Task: estimate the DFT (LDA) result for a sheet of Zr2As2ClBr (remark: doubtful).
Answer: VBM depth below vacuum 5.03 eV

Task: estimate the DFT-PBE result for the cesium lithium chromium oxide CsLiCrO4 (space group F-43m).
Answer: formation energy -2.09 eV atom⁻¹

Q: What does DFT-r2SCAN give for the rubidium silver bromide RbAgBr2 (space group P-3m1)?
A: The CBM effective mass is 0.30 m_0.

Q: What does MS2 give for ZrGeO4 (space group Cmmm) (remark: doubtful: it includes the strain energy of another functional's geometry)?
A: The formation energy is -2.62 eV atom⁻¹.